Computed values

Crystal  Symmetry  System  Functional  Remark  Result
Au₅Mo  No. 189  -  EAM (force field)  -  elastic stiffness c44 21.59 GPa; Poisson's ratio from the Hill-averaged bulk and shear moduli 0.416; aggregate compressional wave velocity V_P 3.346 km s⁻¹; transverse wave speed c_T in a polycrystalline solid 1.270 km s⁻¹; Debye temperature from elastic constants 166.2 K
Cr₂ILiO₆  No. 146  -  PET-OMat-S (machine-learned potential)  -  elastic stiffness c44 63.95 GPa; Poisson's ratio from the Hill-averaged bulk and shear moduli 0.279; aggregate compressional wave velocity V_P 6.174 km s⁻¹; transverse wave speed c_T in a polycrystalline solid 3.418 km s⁻¹; Debye temperature from elastic constants 504.9 K
Sb₂TeY₃  No. 164  -  MACE-MPA-0 (machine-learned potential)  -  elastic stiffness c44 48.89 GPa; Poisson's ratio from the Hill-averaged bulk and shear moduli 0.256; aggregate compressional wave velocity V_P 4.149 km s⁻¹; transverse wave speed c_T in a polycrystalline solid 2.377 km s⁻¹; Debye temperature from elastic constants 253.3 K
Mg2CoAl  P63/mmc  on the lattice of Mg2PtAl  PET-OMat-S (machine-learned potential)  -  elastic stiffness c44 37.21 GPa; Poisson's ratio from the Hill-averaged bulk and shear moduli 0.275; aggregate compressional wave velocity V_P 5.458 km s⁻¹; transverse wave speed c_T in a polycrystalline solid 3.038 km s⁻¹; Debye temperature from elastic constants 384.6 K
ordered Sr₀.₅Ca₀.₅Se₂  No. 125  -  PET-OMAD-S (machine-learned potential)  -  elastic stiffness c44 26.12 GPa; Poisson's ratio from the Hill-averaged bulk and shear moduli 0.263; aggregate compressional wave velocity V_P 4.131 km s⁻¹; transverse wave speed c_T in a polycrystalline solid 2.344 km s⁻¹; Debye temperature from elastic constants 265.3 K
AgNi₄Pt₅  No. 123  -  PET-OMat-S (machine-learned potential)  -  elastic stiffness c44 82.53 GPa; Poisson's ratio from the Hill-averaged bulk and shear moduli 0.341; aggregate compressional wave velocity V_P 4.273 km s⁻¹; transverse wave speed c_T in a polycrystalline solid 2.099 km s⁻¹; Debye temperature from elastic constants 291.4 K
Al₂Co₂FeHfIr₂  No. 115  -  MACE-MPA-0 (machine-learned potential)  -  elastic stiffness c44 114.8 GPa; Poisson's ratio from the Hill-averaged bulk and shear moduli 0.345; aggregate compressional wave velocity V_P 5.080 km s⁻¹; transverse wave speed c_T in a polycrystalline solid 2.469 km s⁻¹; Debye temperature from elastic constants 343.8 K
Au₂Nb₃  No. 139  -  PET-MAD-S 1.6 (machine-learned potential)  -  elastic stiffness c44 45.92 GPa; Poisson's ratio from the Hill-averaged bulk and shear moduli 0.365; aggregate compressional wave velocity V_P 4.043 km s⁻¹; transverse wave speed c_T in a polycrystalline solid 1.865 km s⁻¹; Debye temperature from elastic constants 239.6 K
Al₂Ga₃In₂P₇  No. 160  -  MACE-MPA-0 (machine-learned potential)  -  elastic stiffness c44 33.73 GPa; Poisson's ratio from the Hill-averaged bulk and shear moduli 0.290; calculated Vickers hardness (empirical relation) 5.788 GPa; aggregate compressional wave velocity V_P 5.881 km s⁻¹; transverse wave speed c_T in a polycrystalline solid 3.197 km s⁻¹; Debye temperature from elastic constants 376.4 K
Al₃Nb₂Ni  No. 166  -  MACE-MPA-0 (machine-learned potential)  -  elastic stiffness c44 94.99 GPa; Poisson's ratio from the Hill-averaged bulk and shear moduli 0.244; aggregate compressional wave velocity V_P 7.034 km s⁻¹; transverse wave speed c_T in a polycrystalline solid 4.092 km s⁻¹; Debye temperature from elastic constants 547.1 K
Sn3GeSe4  R3m  -  DFT (PBEsol)  -  elastic stiffness c44 41.52 GPa; Poisson's ratio from the Hill-averaged bulk and shear moduli 0.276; aggregate compressional wave velocity V_P 3.650 km s⁻¹; transverse wave speed c_T in a polycrystalline solid 2.029 km s⁻¹; Debye temperature from elastic constants 227.6 K
PdRhSc₂  No. 123  -  PET-OMat-S (machine-learned potential)  -  elastic stiffness c44 49.10 GPa; Poisson's ratio from the Hill-averaged bulk and shear moduli 0.329; aggregate compressional wave velocity V_P 5.100 km s⁻¹; transverse wave speed c_T in a polycrystalline solid 2.575 km s⁻¹; Debye temperature from elastic constants 330.7 K
PoY  No. 194  -  PET-MAD-S 1.6 (machine-learned potential)  -  elastic stiffness c44 30.48 GPa; Poisson's ratio from the Hill-averaged bulk and shear moduli 0.271; aggregate compressional wave velocity V_P 3.417 km s⁻¹; transverse wave speed c_T in a polycrystalline solid 1.916 km s⁻¹; Debye temperature from elastic constants 201.0 K
BaTa4C6  P4/mmm  on the lattice of BaTa4O6  SevenNet-0 (machine-learned potential)  -  elastic stiffness c44 19.57 GPa; Poisson's ratio from the Hill-averaged bulk and shear moduli 0.397
SnTe3  P4/mmm  -  MACE-MPA-0 (machine-learned potential)  -  elastic stiffness c44 6.23 GPa; Poisson's ratio from the Hill-averaged bulk and shear moduli 0.328
CoMg₂Sn  No. 194  -  PET-OMat-S (machine-learned potential)  -  elastic stiffness c44 40.48 GPa; Poisson's ratio from the Hill-averaged bulk and shear moduli 0.282; aggregate compressional wave velocity V_P 4.866 km s⁻¹; transverse wave speed c_T in a polycrystalline solid 2.682 km s⁻¹; Debye temperature from elastic constants 337.1 K
AlPt₂Ti  No. 123  -  DFT (PBEsol)  doubtful: differences from other cells or methods may come from unequal k-meshes, smearings or other settings  elastic stiffness c44 116.2 GPa
AlC₃Cr₂Ti₂ MAX phase  -  -  MACE-MPA-0 (machine-learned potential)  -  elastic stiffness c44 161.5 GPa; Poisson's ratio from the Hill-averaged bulk and shear moduli 0.221; aggregate compressional wave velocity V_P 9.015 km s⁻¹; transverse wave speed c_T in a polycrystalline solid 5.394 km s⁻¹; Debye temperature from elastic constants 809.4 K
AlCo₄Hf₃  No. 166  -  PET-OMat-S (machine-learned potential)  -  elastic stiffness c44 76.71 GPa; Poisson's ratio from the Hill-averaged bulk and shear moduli 0.286; aggregate compressional wave velocity V_P 4.779 km s⁻¹; transverse wave speed c_T in a polycrystalline solid 2.616 km s⁻¹; Debye temperature from elastic constants 353.8 K
Bi₅InSr₂  No. 139  -  PET-OMat-S (machine-learned potential)  -  elastic stiffness c44 15.64 GPa; Poisson's ratio from the Hill-averaged bulk and shear moduli 0.374; aggregate compressional wave velocity V_P 2.492 km s⁻¹; transverse wave speed c_T in a polycrystalline solid 1.119 km s⁻¹; Debye temperature from elastic constants 118.0 K
AlAs₂Ga₇Sb₆  No. 160  -  PET-MAD-S 1.6 (machine-learned potential)  -  elastic stiffness c44 28.67 GPa; Poisson's ratio from the Hill-averaged bulk and shear moduli 0.249; calculated Vickers hardness (empirical relation) 4.796 GPa; aggregate compressional wave velocity V_P 4.241 km s⁻¹; transverse wave speed c_T in a polycrystalline solid 2.453 km s⁻¹; Debye temperature from elastic constants 268.8 K
FeZn₄Zr₅  No. 123  -  DFT (PBEsol)  -  elastic stiffness c44 31.87 GPa; Poisson's ratio from the Hill-averaged bulk and shear moduli 0.364; aggregate compressional wave velocity V_P 4.827 km s⁻¹; transverse wave speed c_T in a polycrystalline solid 2.231 km s⁻¹; Debye temperature from elastic constants 288.9 K
Au₆Co  No. 166  -  PET-OMat-S (machine-learned potential)  -  elastic stiffness c44 1.60 GPa; Poisson's ratio from the Hill-averaged bulk and shear moduli 0.475
CsLa₂O₄Rb  No. 187  -  MACE-MPA-0 (machine-learned potential)  -  elastic stiffness c44 16.62 GPa; Poisson's ratio from the Hill-averaged bulk and shear moduli 0.289; aggregate compressional wave velocity V_P 4.295 km s⁻¹; transverse wave speed c_T in a polycrystalline solid 2.339 km s⁻¹; Debye temperature from elastic constants 282.0 K